- Ti2TaB4 (Imm2): r²SCAN phonon-limited resistivity at 300 K along the best direction in r2SCAN 6.75 μΩ cm, ratio of the highest to the lowest resistivity by direction in r2SCAN 2.42, phonon-limited resistivity at 77 K by Ziman's formula in r2SCAN 0.57 μΩ cm, rise of the phonon-limited resistivity with temperature at 300 K in r2SCAN 0.501 % per K, Drude lifetime of the electrons at 300 K 23.4 fs, plasma energy in r2SCAN 4.46 eV
- MgPdGa (Pnma): r²SCAN phonon-limited resistivity at 300 K along the best direction in r2SCAN 8.69 μΩ cm, ratio of the highest to the lowest resistivity by direction in r2SCAN 2.54, phonon-limited resistivity at 77 K by Ziman's formula in r2SCAN 2.42 μΩ cm, rise of the phonon-limited resistivity with temperature at 300 K 0.356 % per K, Drude lifetime of the electrons at 300 K in r2SCAN 12.5 fs, plasma energy in r2SCAN 5.36 eV
- AcTcSi (P4/nmm): r²SCAN phonon-limited resistivity at 300 K along the best direction in r2SCAN 71.29 μΩ cm, ratio of the highest to the lowest resistivity by direction in r2SCAN 1.31, phonon-limited resistivity at 77 K by Ziman's formula in r2SCAN 14.86 μΩ cm, rise of the phonon-limited resistivity with temperature at 300 K in r2SCAN 0.35 % per K, Drude lifetime of the electrons at 300 K in r2SCAN 8.5 fs, plasma energy in r2SCAN 2.73 eV
- thorium monosulfide (ThS) (Fm3̄m): r²SCAN phonon-limited resistivity at 300 K along the best direction in r2SCAN 11.41 μΩ cm
- Pt₄CdInSi (P4/mmm): r²SCAN phonon-limited resistivity at 300 K along the best direction in r2SCAN 4.02 μΩ cm, ratio of the highest to the lowest resistivity by direction in r2SCAN 1.83, phonon-limited resistivity at 77 K by Ziman's formula in r2SCAN 1.07 μΩ cm, rise of the phonon-limited resistivity with temperature at 300 K in r2SCAN 0.355 % per K, Drude lifetime of the electrons at 300 K in r2SCAN 20.6 fs, plasma energy in r2SCAN 6.42 eV
- Li2PdPb (F-43m): r²SCAN phonon-limited resistivity at 300 K along the best direction in r2SCAN 11.64 μΩ cm, ratio of the highest to the lowest resistivity by direction in r2SCAN 1, phonon-limited resistivity at 77 K by Ziman's formula in r2SCAN 2.31 μΩ cm, rise of the phonon-limited resistivity with temperature at 300 K in r2SCAN 0.35 % per K, Drude lifetime of the electrons at 300 K 8.5 fs, plasma energy in r2SCAN 7.03 eV
- LiScB₂C₂ (P6̄m2): r²SCAN phonon-limited resistivity at 300 K along the best direction in r2SCAN 9.52 μΩ cm, ratio of the highest to the lowest resistivity by direction in r2SCAN 2.26, phonon-limited resistivity at 77 K by Ziman's formula in r2SCAN 0.23 μΩ cm, rise of the phonon-limited resistivity with temperature at 300 K 0.58 % per K, Drude lifetime of the electrons at 300 K in r2SCAN 21.1 fs, plasma energy in r2SCAN 4.45 eV
- NaRe₃O₉ (P3̄m1): r²SCAN phonon-limited resistivity at 300 K along the best direction in r2SCAN 6.06 μΩ cm